First-principles data

- InGaZnO4 (indium gallium zinc oxide) [P2/m, No. 10], Os_{Ga}, Ga and Zn ordered in rows, charge 0, spin 3/2, about Cs symmetry, nucleus: Os with 5 O at 1.95 to 2.22 Å, part of the defect and with the most spin: DD-PBE0 on HSE06 geometries (remark: transition-metal guests' couplings missed their lab check; much of the isotropic part may be the PAW potential's error; the PAW potential made test molecules' isotropic parts too large; the orbital term is left out, and may be large; the isotropic part lacks core polarization) A_iso(¹⁸⁹Os) -37.6 MHz